Within DFT (r2SCAN), a neutral C vacancy (site 3 of 4) in C6Hf5Ti [P4/mmm] (48 atoms/cell) is found to have a DOS near E_F (about ±0.4 eV) of 0.169 states/eV per atom.
Within optB88-vdW, a Ge-for-C substitution (site 7 of 7) in C7Si6Ta [R3m] (14.3% Ge doping) is found to have a DOS near E_F (about ±0.4 eV) of 0.213 states/eV per atom.
A La-for-Sr substitution in O5SrTiV [C2/c] (1/4 substitution) was studied in r2SCAN+D3(BJ)-ATM, where its DOS near E_F (about ±0.4 eV) equals 0.215 states/eV per atom, its degree of spin polarisation around E_F equals 90.29 %, its net spin magnetic moment per cell equals 5 μ_B and its maximum local spin moment equals 0.867 μ_B.
A Ga-for-Zn substitution (5-fold site) in Ag3Sr3Zn8 [C2/m] (1/16 substitution) was studied in HSEsol, where its DOS near E_F (about ±0.4 eV) equals 0.383 states/eV per atom.
Pd substituting for Ru (site 3 of 3) in Ca2Ru3CoB4 [P-4m2] (1 in 12) was studied in OFR2, where its DOS near E_F (about ±0.4 eV) equals 0.413 states/eV per atom.
Within DFT (LDA), a Lu-for-La substitution (next to 12 La) in La7Zr [Fm-3m] (1/28 substitution) is found to have a DOS near E_F (about ±0.4 eV) of 1.628 states/eV per atom.
CuTiGe [Pnma] was studied in DFT (LDA), where its DOS near E_F (about ±0.4 eV) equals 0.639 states/eV per atom.
Within DFT (LDA), ordered Mg2Hf0.75Zr0.25Pb [I4/mmm] is found to have a DOS near E_F (about ±0.4 eV) of 0.511 states/eV per atom.
Within r2SCAN+rVV10, a neutral Mn vacancy (site 1 of 2) in Mn3Pd12Sb [P4/mmm] (32 atoms/cell) is found to have a DOS near E_F (about ±0.4 eV) of 0.716 states/eV per atom, a degree of spin polarisation around E_F of -9.93 %, a net spin magnetic moment per cell of 25.92 μ_B and a maximum local spin moment of 4.312 μ_B.
A Nb-for-Sc substitution in Au2ScZn [Fm-3m] (25% Nb doping) was studied in DFT-PBEsol, where its DOS near E_F (about ±0.4 eV) equals 0.468 states/eV per atom.
Within HSEsol, a Ga-for-In substitution in In2NTi6 [P4/mmm] (1/8 substitution) is found to have a DOS near E_F (about ±0.4 eV) of 0.737 states/eV per atom.
Nb6Si5 [C2/c] was studied in HSEsol, where its DOS near E_F (about ±0.4 eV) equals 0.412 states/eV per atom.